r²SCAN+rVV10 gives the reaction O-H* + TiF4 → O-TiF3* + HF (first ligand exchange) on hydroxylated m-HfO2(-111) surface with 2.3 nm⁻² terminal and 2.3 nm⁻² bridging OH (simulation box cross-sectional area: 1.31 nm2) a saddle-point distance R(H···F) of the bond formed in the reaction of 1.12 Å, a saddle-point distance R(Ti···O) of the bond formed in the reaction of 1.84 Å, a TS bond length of the scissile O-H bond of 1.22 Å, a TS bond length of the scissile Ti-F bond of 2.31 Å and a lower limit on νi of the TS imaginary mode of 389 1/cm.